Simulation summary

BLYP predicts that simple cubic elemental bismuth (remark: doubtful) has an average band velocity magnitude at EF of 15.11 10⁵ m/s.